Computed values

Ru growth on Ru(0001) by thermal ALD, half-cycle A: Ru(Me-amd)2(CO)2, half-cycle B: N2H4 (doses: 10 Pa for 2 s then 100 Pa for 10 s, with 5 s purges, Me-amd: N,N'-dimethylacetamidinate) was studied in a mean-field microkinetic model on r2SCAN+rVV10//rev-vdW-DF2 (worse than guessing on published processes) (remark: this model missed its lab check; the model has no sink for the precursor's carbon, so any that stays limits growth; no growth of Ru, with solid C favoured; that may be false, as this functional puts deposition too far uphill), where its net Ru GPC at 100 °C equals 0.00 atoms/nm².